Cr5Mn in C2/m; PET-OMat-S (machine-learned potential) (remark: without LO-TO splitting); maximum zone-center phonon frequency (no LO-TO splitting) 329 cm-1
iron cobalt germanide (Fe2Co3Ge) in P-3m1, (10-10) surface, 3.4 Å film; r²SCAN; net magnetic moment μ 1.8 μ_B/atom